Simulation summary

According to LAK on r2SCAN geometries, an O atom (bonded to 2 In and 2 Ga; 3.63 Å from the defect) at an O vacancy holding one H (charge +1; as H on metal; the missing O was bonded to 1 In and 3 Ga; nearest metals Ga at 2.0 Å, In at 2.3 Å, Ga at 2.4 Å, Ga at 2.9 Å and In at 3.6 Å) in amorphous InGaO_x (In/Ga = 1/5) (remark: such values missed their lab check; a learned potential made the glass) has an oxygen-17 quadrupolar coupling C_Q of 3.46 MHz.
At the HSE06 on r2SCAN geometries level, an O atom (bonded to 2 Ga and 1 Zn; 2.52 Å from the defect) at an O vacancy holding one H (charge -1; as H on metal; the missing O was bonded to 1 In and 2 Ga; nearest metals Ga at 1.5 Å, Ga at 1.7 Å, In at 2.7 Å, Zn at 3.1 Å and In at 3.5 Å) in amorphous indium gallium zinc oxide with an atomic ratio of In:Ga:Zn = 1:3:2 (remark: such values missed their lab check; a learned potential made the glass; metals trap two of the electrons, and in HSE06 such forms are almost never as stable as charge +1) shows an oxygen-17 quadrupolar coupling C_Q of 5.52 MHz.
According to r2SCAN with semicore states, an O atom (bonded to 2 In and 2 Ga at 1.98 to 2.34 Å) in amorphous InGaO_x (In/Ga = 1/2) (non-defective cell, melt-quench realization 2) (remark: such values missed their lab check; a learned potential made the glass) has an oxygen-17 quadrupolar coupling C_Q of -3.51 MHz.
According to DFT (r2SCAN), an O atom (bonded to 1 In, 1 Ga and 2 Zn; 3.08 Å from the defect) at an O vacancy (charge +2; the missing O was bonded to 2 In and 2 Zn; nearest metals Zn at 2.0 Å, In at 2.2 Å, In at 2.5 Å, Zn at 2.6 Å and Ga at 3.1 Å) in am-InGaZnO4 (remark: such values missed their lab check; a learned potential made the glass; includes a lasting rearrangement of the glass) has an oxygen-17 quadrupolar coupling C_Q of 2.70 MHz and an asymmetry parameter η of the electric field gradient tensor of 0.48.
According to LAK on r2SCAN geometries, an O atom (bonded to 2 In, 1 Ga and 1 Zn; 3.85 Å from the defect) at an O vacancy (charge 0; the missing O was bonded to 1 In, 1 Ga and 2 Zn; nearest metals Zn at 1.7 Å, In at 1.7 Å, Ga at 2.0 Å, Zn at 2.4 Å and Zn at 3.5 Å) in amorphous indium gallium zinc oxide with an atomic ratio of In:Ga:Zn = 2:1:3 (remark: such values missed their lab check; a learned potential made the glass; it may ionize in a larger cell; includes a lasting rearrangement of the glass) has an oxygen-17 quadrupolar coupling C_Q of 0.48 MHz.
At the HSE06 on r2SCAN geometries level, an O atom (bonded to 3 In and 1 Zn at 1.91 to 2.24 Å) in amorphous indium gallium zinc oxide with an atomic ratio of In:Ga:Zn = 3:1:2 (non-defective cell, melt-quench realization 4) (remark: such values missed their lab check; a learned potential made the glass) shows an oxygen-17 quadrupolar coupling C_Q of 2.50 MHz.
At the LAK on r2SCAN geometries level, an O atom (bonded to 2 In and 1 Zn; 2.97 Å from the defect) at an O vacancy holding one H (charge +1; as H on metal; the missing O was bonded to 2 In and 2 Zn; nearest metals Zn at 1.8 Å, In at 2.1 Å, In at 2.3 Å, Zn at 2.5 Å and In at 3.1 Å) in amorphous indium gallium zinc oxide with an atomic ratio of In:Ga:Zn = 1:1:2 (remark: such values missed their lab check; a learned potential made the glass) shows an oxygen-17 quadrupolar coupling C_Q of 3.35 MHz.
At the LAK on r2SCAN geometries level, an O atom (bonded to 1 In and 2 Ga; to 2 In and 2 Ga without the defect; 3.61 Å from the defect) at an O vacancy (charge +2; the missing O was bonded to 2 In and 1 Ga; nearest metals In at 2.3 Å, Ga at 2.4 Å, In at 2.4 Å, In at 2.7 Å and Ga at 3.5 Å) in amorphous In-Ga-Zn oxide (In:Ga:Zn = 2:1:1) (remark: such values missed their lab check; a learned potential made the glass; includes a lasting rearrangement of the glass) shows an oxygen-17 quadrupolar coupling C_Q of -3.42 MHz.
At the HSE06 on r2SCAN geometries level, an O atom (bonded to 1 In and 2 Ga; 3.87 Å from the defect) at an O vacancy holding one H (charge -1; as H on metal; the missing O was bonded to 3 In and 1 Ga; nearest metals Ga at 1.3 Å, In at 1.7 Å, In at 2.6 Å, In at 2.6 Å and In at 3.7 Å) in amorphous InGaO_x (In/Ga = 3/1) (remark: such values missed their lab check; a learned potential made the glass; metals trap two of the electrons, and in HSE06 such forms are almost never as stable as charge +1) shows an oxygen-17 quadrupolar coupling C_Q of 6.03 MHz.
According to LAK on r2SCAN geometries, an O atom (bonded to 3 In and 1 Zn; 3.33 Å from the defect) at an O vacancy holding two H (charge 0; as two H on metals; the missing O was bonded to 2 In, 1 Ga and 1 Zn; nearest metals Zn at 1.9 Å, In at 2.2 Å, Ga at 2.3 Å, In at 2.6 Å and Zn at 3.1 Å) in amorphous indium gallium zinc oxide with an atomic ratio of In:Ga:Zn = 2:1:2 (remark: such values missed their lab check; a learned potential made the glass; includes a lasting rearrangement of the glass; the sign means little, as η is near 1) has an oxygen-17 quadrupolar coupling C_Q of -1.81 MHz.
At the HSE06 on r2SCAN geometries level, an O atom (bonded to 4 In; 2.51 Å from the defect) at an O vacancy holding one H (charge -1; as H on metal; the missing O was bonded to 4 In; nearest metals In at 2.1 Å, In at 2.3 Å, In at 2.3 Å, In at 2.6 Å and Ga at 3.1 Å) in amorphous InGaO_x (In/Ga = 1/1) (remark: such values missed their lab check; a learned potential made the glass; it may ionize in a larger cell; metals trap two of the electrons, and in HSE06 such forms are almost never as stable as charge +1) shows an oxygen-17 quadrupolar coupling C_Q of -3.18 MHz.
According to LAK on r2SCAN geometries, an O atom (bonded to 1 In and 3 Zn; 3.71 Å from the defect) at an O vacancy (charge 0; the missing O was bonded to 3 In; nearest metals In at 1.3 Å, In at 2.2 Å, In at 3.0 Å, Zn at 3.3 Å and In at 3.3 Å) in amorphous indium gallium zinc oxide with an atomic ratio of In:Ga:Zn = 5:1:6 (remark: such values missed their lab check; a learned potential made the glass; includes a lasting rearrangement of the glass) has an oxygen-17 quadrupolar coupling C_Q of -1.30 MHz.
At the DFT (r2SCAN) level, an O atom (bonded to 1 Ga and 3 Zn; to 1 Ga and 2 Zn without the defect; 2.30 Å from the defect) at an O vacancy (charge +2; the missing O was bonded to 1 Ga and 3 Zn; nearest metals Ga at 2.1 Å, Zn at 2.2 Å, Zn at 2.2 Å, Zn at 2.2 Å and Ga at 3.0 Å) in amorphous Ga-Zn oxide (Ga:Zn = 1:1) (remark: such values missed their lab check; a learned potential made the glass; includes a lasting rearrangement of the glass) shows an oxygen-17 quadrupolar coupling C_Q of -2.54 MHz and an asymmetry parameter η of the electric field gradient tensor of 0.88.
At the HSE06 on r2SCAN geometries level, an O atom (bonded to 3 In and 1 Zn; 3.72 Å from the defect) at interstitial H (charge +1; as a hydroxyl; nearest metals Zn at 2.5 Å, In at 2.6 Å, In at 2.6 Å, Zn at 2.6 Å and Zn at 2.9 Å) in amorphous InZnO_x (In/Zn = 1/1) (remark: such values missed their lab check; a learned potential made the glass; includes a lasting rearrangement of the glass) shows an oxygen-17 quadrupolar coupling C_Q of 2.28 MHz.
At the DFT (r2SCAN) level, an O atom (bonded to 4 In; 2.21 Å from the defect) at interstitial H (charge -1; as a hydroxyl; nearest metals In at 2.6 Å, In at 2.7 Å, In at 2.7 Å, In at 2.8 Å and In at 2.9 Å) in amorphous In2O3 (remark: such values missed their lab check; a learned potential made the glass; it may ionize in a larger cell; metals trap two of the electrons, and in HSE06 such forms are almost never as stable as charge +1) shows an oxygen-17 quadrupolar coupling C_Q of 1.31 MHz and an asymmetry parameter η of the electric field gradient tensor of 0.77.
At the LAK on r2SCAN geometries level, an O atom (bonded to 1 In, 1 Ga and 1 Zn; 2.99 Å from the defect) at interstitial H (charge -1; as a hydroxyl; nearest metals In at 2.4 Å, Zn at 2.6 Å, In at 2.8 Å, In at 2.8 Å and In at 3.1 Å) in amorphous indium gallium zinc oxide with an atomic ratio of In:Ga:Zn = 4:1:1 (remark: such values missed their lab check; a learned potential made the glass; metals trap two of the electrons, and in HSE06 such forms are almost never as stable as charge +1; includes a lasting rearrangement of the glass) shows an oxygen-17 quadrupolar coupling C_Q of 3.71 MHz.
According to HSE06 on r2SCAN geometries, an O atom (bonded to 1 In, 1 Ga and 1 Zn; 3.20 Å from the defect) at interstitial H (charge +1; as a hydroxyl; nearest metals Zn at 2.4 Å, Zn at 2.5 Å, Zn at 2.6 Å, In at 2.8 Å and In at 3.6 Å) in amorphous indium gallium zinc oxide with an atomic ratio of In:Ga:Zn = 4:2:3 (remark: such values missed their lab check; a learned potential made the glass; includes a lasting rearrangement of the glass) has an oxygen-17 quadrupolar coupling C_Q of 3.74 MHz.
At the DFT (r2SCAN) level, an O atom (bonded to 3 In; 3.07 Å from the defect) at interstitial H (charge -1; as a hydroxyl; nearest metals Ga at 2.4 Å, In at 2.8 Å, In at 2.9 Å, In at 3.1 Å and Ga at 3.1 Å) in amorphous In-Ga-Zn oxide (In:Ga:Zn = 3:2:1) (remark: such values missed their lab check; a learned potential made the glass; metals trap two of the electrons, and in HSE06 such forms are almost never as stable as charge +1; includes a lasting rearrangement of the glass) shows an oxygen-17 quadrupolar coupling C_Q of 6.00 MHz and an asymmetry parameter η of the electric field gradient tensor of 0.29.
At the r2SCAN with semicore states level, an O atom (bonded to 2 Ga and 1 Zn at 1.84 to 1.95 Å) in amorphous indium gallium zinc oxide with an atomic ratio of In:Ga:Zn = 1:4:1 (non-defective cell, melt-quench realization 1) (remark: such values missed their lab check; a learned potential made the glass) shows an oxygen-17 quadrupolar coupling C_Q of 4.44 MHz.
According to LAK on r2SCAN geometries, an O atom (bonded to 3 In and 1 Ga; 3.05 Å from the defect) at an O vacancy (charge +2; the missing O was bonded to 3 In and 1 Ga; nearest metals Ga at 2.1 Å, In at 2.2 Å, In at 2.6 Å, In at 2.6 Å and Ga at 3.3 Å) in amorphous InGaO_x (In/Ga = 2/1) (remark: such values missed their lab check; a learned potential made the glass) has an oxygen-17 quadrupolar coupling C_Q of 3.93 MHz.
According to DFT (r2SCAN), an O atom (bonded to 3 In and 1 Zn at 2.06 to 2.29 Å) in amorphous indium gallium zinc oxide with an atomic ratio of In:Ga:Zn = 3:1:1 (non-defective cell, melt-quench realization 2) (remark: such values missed their lab check; a learned potential made the glass) has an oxygen-17 quadrupolar coupling C_Q of 3.09 MHz and an asymmetry parameter η of the electric field gradient tensor of 0.42.
At the DFT (r2SCAN) level, an O atom (bonded to 4 In at 2.06 to 2.36 Å) in amorphous In-Zn oxide (In:Zn = 5:1) (defect-free, quenched sample 2) (remark: such values missed their lab check; a learned potential made the glass) shows an oxygen-17 quadrupolar coupling C_Q of -2.41 MHz and an asymmetry parameter η of the electric field gradient tensor of 0.63.
At the HSE06 on r2SCAN geometries level, an O atom (bonded to 3 In at 2.05 to 2.21 Å) in amorphous indium gallium zinc oxide with an atomic ratio of In:Ga:Zn = 2:3:1 (non-defective cell, melt-quench realization 1) (remark: such values missed their lab check; a learned potential made the glass) shows an oxygen-17 quadrupolar coupling C_Q of 5.78 MHz.
At the LAK on r2SCAN geometries level, an O atom (bonded to 3 In and 1 Zn; to 2 In and 1 Zn without the defect; 3.39 Å from the defect) at interstitial H (charge -1; as a hydroxyl; nearest metals Ga at 2.4 Å, Ga at 2.6 Å, Zn at 2.6 Å, In at 2.7 Å and In at 2.8 Å) in amorphous indium gallium zinc oxide with an atomic ratio of In:Ga:Zn = 5:1:3 (remark: such values missed their lab check; a learned potential made the glass; it may ionize in a larger cell; metals trap two of the electrons, and in HSE06 such forms are almost never as stable as charge +1; includes a lasting rearrangement of the glass) shows an oxygen-17 quadrupolar coupling C_Q of -2.24 MHz.
At the HSE06 on r2SCAN geometries level, an O atom (bonded to 1 In and 3 Zn; 3.40 Å from the defect) at an O vacancy holding two H (charge +2; as one H on metal and a hydroxyl; the missing O was bonded to 3 In and 1 Zn; nearest metals Zn at 2.1 Å, In at 2.1 Å, In at 2.2 Å, In at 2.7 Å and Zn at 2.8 Å) in amorphous InZnO_x (In/Zn = 1/3) (remark: such values missed their lab check; a learned potential made the glass) shows an oxygen-17 quadrupolar coupling C_Q of -1.45 MHz.
At the LAK on r2SCAN geometries level, an O atom (bonded to 2 Ga and 2 Zn at 1.83 to 2.19 Å) in amorphous Ga-Zn oxide (Ga:Zn = 2:1) (defect-free, quenched sample 1) (remark: such values missed their lab check; a learned potential made the glass; the sign means little, as η is near 1) shows an oxygen-17 quadrupolar coupling C_Q of -3.44 MHz.
At the DFT (r2SCAN) level, an O atom (bonded to 1 In and 2 Ga; 2.46 Å from the defect) at interstitial H (charge -1; as a hydroxyl; nearest metals Ga at 2.5 Å, Ga at 2.6 Å, Ga at 2.9 Å, Ga at 3.0 Å and Zn at 3.2 Å) in amorphous indium gallium zinc oxide with an atomic ratio of In:Ga:Zn = 1:2:1 (remark: such values missed their lab check; a learned potential made the glass; metals trap two of the electrons, and in HSE06 such forms are almost never as stable as charge +1) shows an oxygen-17 quadrupolar coupling C_Q of 4.52 MHz and an asymmetry parameter η of the electric field gradient tensor of 0.36.
At the HSE06 on r2SCAN geometries level, an O atom (bonded to 2 In and 1 Ga at 1.81 to 2.13 Å) in amorphous indium gallium zinc oxide with an atomic ratio of In:Ga:Zn = 2:2:1 (non-defective cell, melt-quench realization 4) (remark: such values missed their lab check; a learned potential made the glass) shows an oxygen-17 quadrupolar coupling C_Q of 5.25 MHz.
According to DFT (r2SCAN), an O atom (bonded to 1 In and 2 Zn; to 1 In and 3 Zn without the defect; 2.40 Å from the defect) at an O vacancy (charge 0; the missing O was bonded to 1 In, 1 Ga and 1 Zn; nearest metals Ga at 1.4 Å, Zn at 1.5 Å, In at 2.8 Å, Ga at 3.3 Å and Zn at 3.5 Å) in amorphous indium gallium zinc oxide with an atomic ratio of In:Ga:Zn = 1:1:4 (remark: such values missed their lab check; a learned potential made the glass) has an oxygen-17 quadrupolar coupling C_Q of 4.72 MHz and an asymmetry parameter η of the electric field gradient tensor of 0.39.
According to LAK on r2SCAN geometries, an O atom (bonded to 4 Zn; 2.85 Å from the defect) at an O vacancy holding two H (charge 0; as two H on metals; the missing O was bonded to 2 Ga and 1 Zn; nearest metals Ga at 1.7 Å, Zn at 1.9 Å, Ga at 2.9 Å, Zn at 3.4 Å and Zn at 3.6 Å) in amorphous Ga-Zn oxide (Ga:Zn = 1:5) (remark: such values missed their lab check; a learned potential made the glass; includes a lasting rearrangement of the glass) has an oxygen-17 quadrupolar coupling C_Q of 1.72 MHz.